compound	symmetry	functional	electronic DOS in a window of about ±0.2 eV centered on the Fermi energy [states/eV per atom]
Ir3Ni5	Cmmm	BLYP	1.439